Mo3Si in Pm-3n, free-standing 0.96 nm diameter [100] nanowire, 24 atoms per repeat, as Mo18Si6 by RPBE on rescaled r2SCAN geometries => density of states at the Fermi level 0.788 states/(eV atom)